chalcopyrite ZnGeP2 (I-42d) was studied in hybrid DFT (HSE06), where its length of lattice vector a equals 5.471 Å, its c lattice constant equals 10.74 Å, its density ρ equals 4.133 g/cm3, its mean nearest-neighbour distance equals 2.342 Å, its distance from germanium to the closest atom in its first coordination shell equals 2.330 Å and its maximum distance from Ge to its first-shell neighbors equals 2.330 Å. Experimentally, it has a = 5.465 Å and a density of 4.04 g/cm³ (chalcopyrite, 298 K). Within DFT (PBEsol), HfMnRhGe (F-43m) is found to have an isotropic Poisson ratio (VRH) of 0.320, a longitudinal sound velocity vl (polycrystalline) of 5.225 km/s, a vt (polycrystal) of 2.691 km/s and an elastic-constant Debye temperature TD of 370.7 K.